Calculated properties

Within r2SCAN, Zr2CN (I4_1/amd) is found to have a phonon resistivity ρph perpendicular to c at T = 300 K of 12.07 μΩ-cm, a phonon-limited resistivity along the c axis at 300 K of 19.12 μΩ-cm, an electron-phonon coupling strength λ of 0.436 and a mean free path le of conduction electrons at 300 K of 9.316 nm.
Hf4GaP (I422) was studied in r2SCAN, where its phonon resistivity ρph perpendicular to c at T = 300 K equals 41.66 μΩ-cm, its phonon-limited resistivity along the c axis at 300 K equals 20.01 μΩ-cm, its electron-phonon coupling strength λ equals 0.307 and its mean free path le of conduction electrons at 300 K equals 7.953 nm.
Within r2SCAN, α-zirconium (P6_3/mmc) is found to have a phonon resistivity ρph perpendicular to c at T = 300 K of 44.54 μΩ-cm, a phonon-limited resistivity along the c axis at 300 K of 37.80 μΩ-cm, an electron-phonon coupling strength λ of 0.533 and a mean free path le of conduction electrons at 300 K of 3.892 nm. Experimentally, it has a resistivity of 41 μΩ cm (293 K, soft), a resistivity of 40 μΩ cm (hcp, 293 K) and an electron–phonon coupling constant of 0.41 (hcp, by McMillan's formula, Coulomb pseudopotential taken as 0.13).
AuCu6Zn (P4/mmm) (at the lattice parameters of NiCu6Zn) was studied in r2SCAN, where its phonon resistivity ρph perpendicular to c at T = 300 K equals 2.961 μΩ-cm, its phonon-limited resistivity along the c axis at 300 K equals 2.601 μΩ-cm, its electron-phonon coupling strength λ equals 0.155 and its mean free path le of conduction electrons at 300 K equals 29.81 nm.
Within r2SCAN, CaNiCN (P4/nmm) is found to have a phonon resistivity ρph perpendicular to c at T = 300 K of 41.43 μΩ-cm, a phonon-limited resistivity along the c axis at 300 K of 62.67 μΩ-cm, an electron-phonon coupling strength λ of 0.452 and a mean free path le of conduction electrons at 300 K of 4.297 nm.
Within r2SCAN, NiWP2 (P6_3/mmc) is found to have a phonon resistivity ρph perpendicular to c at T = 300 K of 23.43 μΩ-cm, a phonon-limited resistivity along the c axis at 300 K of 21.18 μΩ-cm, an electron-phonon coupling strength λ of 0.284 and a mean free path le of conduction electrons at 300 K of 11.35 nm.
Within r2SCAN, Ti2SnN (P63/mmc) is found to have a phonon resistivity ρph perpendicular to c at T = 300 K of 21.36 μΩ-cm, a phonon-limited resistivity along the c axis at 300 K of 67.56 μΩ-cm, an electron-phonon coupling strength λ of 0.584 and a mean free path le of conduction electrons at 300 K of 4.202 nm.
Within r2SCAN, Ru3Ir (P6_3/mmc) is found to have a phonon resistivity ρph perpendicular to c at T = 300 K of 8.068 μΩ-cm, a phonon-limited resistivity along the c axis at 300 K of 6.272 μΩ-cm, an electron-phonon coupling strength λ of 0.434 and a mean free path le of conduction electrons at 300 K of 7.851 nm.
Ti4B2PSe (P-6m2) was studied in r2SCAN, where its phonon resistivity ρph perpendicular to c at T = 300 K equals 29.93 μΩ-cm, its phonon-limited resistivity along the c axis at 300 K equals 77.10 μΩ-cm, its electron-phonon coupling strength λ equals 0.489 and its mean free path le of conduction electrons at 300 K equals 4.246 nm.
RuSn2 (I4/mcm) was studied in r2SCAN, where its phonon resistivity ρph perpendicular to c at T = 300 K equals 18.23 μΩ-cm, its phonon-limited resistivity along the c axis at 300 K equals 34.75 μΩ-cm, its electron-phonon coupling strength λ equals 0.576 and its mean free path le of conduction electrons at 300 K equals 5.614 nm.
Ti2Zn2NiCuAl2 (P-4m2) was studied in r2SCAN, where its phonon resistivity ρph perpendicular to c at T = 300 K equals 47.69 μΩ-cm, its phonon-limited resistivity along the c axis at 300 K equals 46.22 μΩ-cm, its electron-phonon coupling strength λ equals 0.609 and its mean free path le of conduction electrons at 300 K equals 3.269 nm.
Within r2SCAN, BaZn2Al (R-3m) is found to have a phonon resistivity ρph perpendicular to c at T = 300 K of 30.84 μΩ-cm, a phonon-limited resistivity along the c axis at 300 K of 92.80 μΩ-cm, an electron-phonon coupling strength λ of 0.856 and a mean free path le of conduction electrons at 300 K of 4.128 nm.
Within PBEsol, Ti3VC2As2 (P3m1) (at the lattice parameters of Ti3VC2Sb2) is found to have a phonon resistivity ρph perpendicular to c at T = 300 K of 31.69 μΩ-cm, a phonon-limited resistivity along the c axis at 300 K of 69.03 μΩ-cm, an electron-phonon coupling strength λ of 0.463 and a mean free path le of conduction electrons at 300 K of 4.524 nm.
BaAuCuZn (R3m) was studied in r2SCAN, where its phonon resistivity ρph perpendicular to c at T = 300 K equals 17.38 μΩ-cm, its phonon-limited resistivity along the c axis at 300 K equals 59.07 μΩ-cm, its electron-phonon coupling strength λ equals 0.505 and its mean free path le of conduction electrons at 300 K equals 6.471 nm.
Within r2SCAN, TaNi6Si4 (P-6m2) is found to have a phonon resistivity ρph perpendicular to c at T = 300 K of 58.16 μΩ-cm, a phonon-limited resistivity along the c axis at 300 K of 26.48 μΩ-cm, an electron-phonon coupling strength λ of 0.291 and a mean free path le of conduction electrons at 300 K of 4.670 nm.
Within r2SCAN, Nb4B2SnSb (P-6m2) (at the lattice parameters of Nb4B2SnAs) is found to have a phonon resistivity ρph perpendicular to c at T = 300 K of 21.22 μΩ-cm, a phonon-limited resistivity along the c axis at 300 K of 16.94 μΩ-cm, an electron-phonon coupling strength λ of 0.212 and a mean free path le of conduction electrons at 300 K of 13.40 nm.
Within r2SCAN, LaRhP (I4_1md) is found to have a phonon resistivity ρph perpendicular to c at T = 300 K of 66.18 μΩ-cm, a phonon-limited resistivity along the c axis at 300 K of 90.32 μΩ-cm, an electron-phonon coupling strength λ of 0.602 and a mean free path le of conduction electrons at 300 K of 2.970 nm. In the lab, it shows an electron–phonon coupling constant of 0.52.
HfNi2Si2 (I4/mmm) (uniaxially strained by -1% along [001]) was studied in r2SCAN, where its phonon resistivity ρph perpendicular to c at T = 300 K equals 15.50 μΩ-cm, its phonon-limited resistivity along the c axis at 300 K equals 8.501 μΩ-cm, its electron-phonon coupling strength λ equals 0.312 and its mean free path le of conduction electrons at 300 K equals 8.661 nm.
Within PBEsol, TaTiN2 (P321) (at the lattice parameters of TaMoN2) is found to have a phonon resistivity ρph perpendicular to c at T = 300 K of 41.06 μΩ-cm, a phonon-limited resistivity along the c axis at 300 K of 39.47 μΩ-cm, an electron-phonon coupling strength λ of 0.363 and a mean free path le of conduction electrons at 300 K of 6.035 nm.
Mo4MgGeC2 (P-6m2) was studied in r2SCAN, where its phonon resistivity ρph perpendicular to c at T = 300 K equals 25.33 μΩ-cm, its phonon-limited resistivity along the c axis at 300 K equals 335.8 μΩ-cm, its electron-phonon coupling strength λ equals 0.629 and its mean free path le of conduction electrons at 300 K equals 3.586 nm.
Within PBEsol, CaScSe2 (R-3m) (at the lattice parameters of CaYSe2) is found to have a phonon resistivity ρph perpendicular to c at T = 300 K of 36.10 μΩ-cm, a phonon-limited resistivity along the c axis at 300 K of 50.12 μΩ-cm, an electron-phonon coupling strength λ of 0.373 and a mean free path le of conduction electrons at 300 K of 4.642 nm.
Within r2SCAN, BaZnCuSi (R3m) is found to have a phonon resistivity ρph perpendicular to c at T = 300 K of 44.06 μΩ-cm, a phonon-limited resistivity along the c axis at 300 K of 162.4 μΩ-cm, an electron-phonon coupling strength λ of 1.103 and a mean free path le of conduction electrons at 300 K of 3.770 nm.
Ta2AuMg (P4/mmm) (at the lattice parameters of Ta2AuAl) was studied in r2SCAN (remark: doubtful), where its phonon resistivity ρph perpendicular to c at T = 300 K equals 15.38 μΩ-cm, its phonon-limited resistivity along the c axis at 300 K equals 34.51 μΩ-cm, its electron-phonon coupling strength λ equals 0.516 and its mean free path le of conduction electrons at 300 K equals 6.534 nm.
Within PBEsol, HfPd5Zn (P4/mmm) (at the lattice parameters of NbPd5Zn) is found to have a phonon resistivity ρph perpendicular to c at T = 300 K of 10.40 μΩ-cm, a phonon-limited resistivity along the c axis at 300 K of 12.87 μΩ-cm, an electron-phonon coupling strength λ of 0.212 and a mean free path le of conduction electrons at 300 K of 14.93 nm.
TiCu2Ga (P4/mmm) was studied in r2SCAN, where its phonon resistivity ρph perpendicular to c at T = 300 K equals 37.71 μΩ-cm, its phonon-limited resistivity along the c axis at 300 K equals 17.39 μΩ-cm, its electron-phonon coupling strength λ equals 0.568 and its mean free path le of conduction electrons at 300 K equals 3.050 nm.
Within PBEsol, SrAgSb (P-6m2) (remark: doubtful) is found to have a phonon resistivity ρph perpendicular to c at T = 300 K of 72.56 μΩ-cm and a mean free path le of conduction electrons at 300 K of 8.910 nm.
Within r2SCAN, Ti2Si (P-62m) is found to have a phonon resistivity ρph perpendicular to c at T = 300 K of 69.03 μΩ-cm, a phonon-limited resistivity along the c axis at 300 K of 12.80 μΩ-cm, an electron-phonon coupling strength λ of 0.175 and a mean free path le of conduction electrons at 300 K of 8.536 nm.
Within PBEsol, SrAuZn2Ge (I4mm) (at the lattice parameters of CaAuZn2Ge) is found to have a phonon resistivity ρph perpendicular to c at T = 300 K of 13.58 μΩ-cm, a phonon-limited resistivity along the c axis at 300 K of 8.183 μΩ-cm, an electron-phonon coupling strength λ of 0.285 and a mean free path le of conduction electrons at 300 K of 13.45 nm.
Within r2SCAN, MgYPdAg (R3m) (at the lattice parameters of MgLaPdAg) is found to have a phonon resistivity ρph perpendicular to c at T = 300 K of 16.94 μΩ-cm, a phonon-limited resistivity along the c axis at 300 K of 42.25 μΩ-cm, an electron-phonon coupling strength λ of 0.482 and a mean free path le of conduction electrons at 300 K of 6.184 nm.
Within r2SCAN, SrPdSb (P63/mmc) is found to have a phonon resistivity ρph perpendicular to c at T = 300 K of 22.59 μΩ-cm, a phonon-limited resistivity along the c axis at 300 K of 367.5 μΩ-cm, an electron-phonon coupling strength λ of 0.501 and a mean free path le of conduction electrons at 300 K of 5.643 nm.
Within PBEsol, Zr3Ti3SiAs2 (P-62m) (remark: doubtful) is found to have a phonon resistivity ρph perpendicular to c at T = 300 K of 79.25 μΩ-cm, a phonon-limited resistivity along the c axis at 300 K of 76.38 μΩ-cm, an electron-phonon coupling strength λ of 0.201 and a mean free path le of conduction electrons at 300 K of 5.979 nm.
Within r2SCAN, RuCu2Al3 (P-3m1) is found to have a phonon resistivity ρph perpendicular to c at T = 300 K of 10.06 μΩ-cm, a phonon-limited resistivity along the c axis at 300 K of 12.11 μΩ-cm, an electron-phonon coupling strength λ of 0.246 and a mean free path le of conduction electrons at 300 K of 13.75 nm.